Simulation summary

amorphous SiO2 film surface with an areal OH density of 4.1/nm², reaction [C8H17O3P]H* + MoO2Cl2 → [C8H17O3P]MoO2Cl* + HCl at a full inhibitor layer of octylphosphonic acid (bound by OctPO3H2 + OH* → PC8H18O3* + H2O; 4.1 per nm²), 1.45 nm² cell, gas at 10 Pa / transition-state theory on optB88-vdW//r2SCAN+rVV10 (remark: not checked against measurements; a chelated product may be lower; an unconfirmed saddle; one patch of a glass that a learned potential made; the separated products may be too high; the slab has a lower form; with estimated vibrations) / log10 of the site-normalized net reaction rate in s⁻¹ at 250 °C, with competing channels neglected -5.4 / log10 of the site-normalized net reaction rate in s⁻¹ at 400 °C, with competing channels neglected -3.9 / log10 of the site-normalized net reaction rate in s⁻¹ at 550 °C, with competing channels neglected -3.2
tungsten (110) surface with an ordered (2×1) oxygen adlayer in three-fold hollows at half-monolayer coverage, reaction MoO2Cl2 → MoO2Cl* + Cl* at a full inhibitor layer of aniline (bound by aniline → C6H6N* + ½ H2; 3.5 per nm²), less one molecule per cell,, 1.70 nm² cell, gas at 10 Pa / transition-state theory on r2SCAN+rVV10 (remark: not checked against measurements; an unconfirmed saddle; the product can fall back, so it assumes a further step that takes 1 s; with estimated vibrations) / log10 of the site-normalized net reaction rate in s⁻¹ at 250 °C, with competing channels neglected -3.7 / log10 of the site-normalized net reaction rate in s⁻¹ at 400 °C, with competing channels neglected -2.8 / log10 of the site-normalized net reaction rate in s⁻¹ at 550 °C, with competing channels neglected -2.2